DFT results

| formula | theory | remark | d(Ru–C) at the transition state for the bond being cleaved [Å] | magnitude of the TS imaginary frequency with the slab atoms held fixed [cm^-1] | net atomic Bader charges summed over the adsorbate in the transition state [e] | ZPE(TS) − ZPE(reactant state) [eV] |
|---|---|---|---|---|---|---|
| transfer of the cyclo-C(CHCH3)CHCHCHCH ligand from the Ru adatom of Ru(cyclo-C(CHCH3)CHCHCHCH)* to the Ru(0001) surface | rev-vdW-DF2 | the barrier may be too low, as DFT didn't follow the whole path | 2.54 | 74 | -0.51 | 0.02 |